DFT results

| formula | system | method | remark | result |
|---|---|---|---|---|
| Ru(0001) with 6.0 Cl per nm² on its terrace | etch step *RuO3 + *Cl → RuO3Cl(g) (the Ru is an adatom, and takes Cl from the terrace), 1.01 nm² cell | rev-vdW-DF2//r²SCAN+rVV10 | not checked against measurements; the open-shell product is less sure; the product is barely a minimum | E_des of the gaseous product 4.12 eV |
| β-Si3N4(0001) bearing 6.0 NH2 groups and 6.0 NH groups per nm² | reaction N-H* + ZrCp(NMe2)3 → N-Zr(C5H5)(NMe2)2* + HNMe2 (first ligand exchange), A = 1.50 nm² per surface cell | rev-vdW-DF2//r²SCAN+rVV10 | not checked against measurements; includes a rearrangement after desorption | product desorption energy -0.46 eV |
| α-cristobalite SiO2(101) with 4.9 ≡Si-OH per nm² (one OH per surface Si bearing it) | etch step (*NH)2(*O)SiF + HF(g) + HF(g) → (*NH)(*O)SiF2···*NH2 + HF(g) (HF adding across the Si-N back bond, with a second HF as the proton's relay; NH in place of two of the site's O neighbours), surface area of 1.63 nm² per cell | rev-vdW-DF2//r²SCAN+rVV10 | not checked against measurements; a better way to the gas may need less | E_des of the gaseous product 0.62 eV |
| β-ZrF4 (100) surface | ligand transfer F* + BCl3 → Cl* + BFCl2, which hands Cl to a top Zr atom (originally bonded to 6 F; already with 2 Cl in place of as many F), surface area of 1.54 nm² per cell | ωB97M-V//r²SCAN+rVV10 | not checked against measurements; includes a rearrangement after desorption; other bonds change too | E_des of the gaseous product -0.60 eV |